Crystal; Symmetry; Functional; Energy at which direct absorption first reaches 1 per micrometre [eV]; Theoretical absorption onset relative to the band gap [eV]; Energy at which direct absorption first reaches 10 per micrometre [eV]; Coefficient of direct absorption for 589 nm light [per μm]; Ideal PCE at 0.5 μm absorber thickness (direct transitions only) [%]
C20H19N; P-1; r2SCAN+rVV10 shifted to the HSE06 gap; 4.01; 0.02; 4.02; 0.00; 0.0
I₈MgMn₃; R3̄m, rhombohedral; r2SCAN+U+rVV10 shifted to the HSE06 gap; 3.94; 0.55; 4.46; 0.00; 0.2
HgNp2Cl6; C2/m; r2SCAN+rVV10 shifted to the HSE06 gap; 3.48; 0.00; 4.49; 0.00; 1.1
Br₄RbSTa; C2, monoclinic; r2SCAN+rVV10 shifted to the HSE06 gap; 3.21; 0.28; 3.75; 0.00; 2.6
CsI₆PbPu; P312, trigonal; r2SCAN+rVV10 shifted to the HSE06 gap; 3.03; 0.20; 5.00; 0.00; 1.8
AsO₆RbW; P312, trigonal; r2SCAN shifted to the HSE06 gap; 4.03; 0.64; 4.59; 0.00; 0.2
Li6NICl2; C2/m; r2SCAN shifted to the HSE06 gap; 3.83; 0.18; 4.34; 0.00; 0.2
Cr₄Cs₂O₁₃; P2₁/c, monoclinic; r2SCAN shifted to the HSE06 gap; 3.36; 0.12; 3.85; 0.00; 1.4
KNiBr3; Pnma; r2SCAN+U+rVV10 shifted to the HSE06 gap; 3.60; 0.17; 3.84; 0.00; 1.0
Cs3KCo2Br8; P-3m1; r2SCAN+U+rVV10 shifted to the HSE06 gap; 4.33; 0.12; 4.58; 0.00; 0.0
I₆K₂O₁₈Pt; R3̄, rhombohedral; r2SCAN shifted to the HSE06 gap; 4.15; 0.08; 4.58; 0.00; 0.0
Li₅O₅Sb; C2/m, monoclinic; r2SCAN shifted to the HSE06 gap; 5.66; 0.70; 5.99; 0.00; 0.0
As₂Cs₄PdS₈; P1̄, triclinic; r2SCAN+rVV10 shifted to the HSE06 gap; 3.08; 0.11; 3.57; 0.00; 3.4
PdAs2O6; Pmna; r2SCAN shifted to the HSE06 gap; 3.94; 0.22; 5.65; 0.00; 0.1
C₄H₄O₄Pb; P2₁/c, monoclinic; r2SCAN+rVV10 shifted to the HSE06 gap; 4.94; 0.22; 5.35; 0.00; 0.0
F₆NpRb; R3̄, rhombohedral; r2SCAN shifted to the HSE06 gap; 6.36; 2.84; 6.67; 0.00; 0.1
AtCl₄K; I4/mcm, tetragonal; r2SCAN+rVV10 shifted to the HSE06 gap; 3.49; 0.18; 4.34; 0.00; 0.9
C₇H₅O₂Cl; P1̄, triclinic; r2SCAN+rVV10 shifted to the HSE06 gap; 4.20; 0.00; 4.26; 0.00; 0.0
BiF₈Ta; P2₁/m, monoclinic; r2SCAN+rVV10 shifted to the HSE06 gap; 6.29; 0.07; 6.65; 0.00; 0.0
Ca₂Nb₂O₇; C2/m, monoclinic; r2SCAN shifted to the HSE06 gap; 5.83; 0.12; 5.89; 0.00; 0.0
C₁₂H₂₄Al₂F₁₂N₂₄Zn₃; R3̄, rhombohedral; r2SCAN+rVV10 shifted to the HSE06 gap; 5.63; 0.04; 5.73; 0.00; 0.0
C₁₆H₂₂N₄NiO₁₀S₂; P1̄, triclinic; r2SCAN+rVV10 shifted to the HSE06 gap; 3.96; 0.26; 4.35; 0.00; 0.2
TlPbScCl6; P-31c; r2SCAN+rVV10 shifted to the HSE06 gap; 4.55; 0.07; 4.73; 0.00; 0.0
C17H14ClNO5; P-1; r2SCAN+rVV10 shifted to the HSE06 gap; 3.27; 0.05; 4.57; 0.00; 1.4
LaMnO₆SrTa; Pc, monoclinic; r2SCAN+U shifted to the HSE06 gap; 4.21; 0.12; 4.58; 0.00; 0.0
Br₉CaCs₃Ge₂; P3̄m1, trigonal; r2SCAN+rVV10 shifted to the HSE06 gap; 2.90; 0.10; 3.21; 0.00; 5.8
Rb2PoBr2Cl4; I4/m; r2SCAN+rVV10 shifted to the HSE06 gap; 4.00; 0.35; 4.05; 0.00; 0.0
C₈H₅CoKO₅; C2/c, monoclinic; r2SCAN+rVV10 shifted to the HSE06 gap; 3.37; 0.03; 4.09; 0.00; 1.5
C5H8LiNO4; P1; r2SCAN+rVV10 shifted to the HSE06 gap; 6.92; 0.08; 7.21; 0.00; 0.0
BiK₃O₆Sr₂; C2/m, monoclinic; r2SCAN shifted to the HSE06 gap; 3.36; 0.25; 3.70; 0.00; 1.8
O₄Sb₂Sr; C2/m, monoclinic; r2SCAN+rVV10 shifted to the HSE06 gap; 4.25; 0.29; 4.41; 0.00; 0.0
Ba₂Fe₂O₅; C2/c, monoclinic; r2SCAN+U shifted to the HSE06 gap; 4.44; 0.07; 4.53; 0.00; 0.0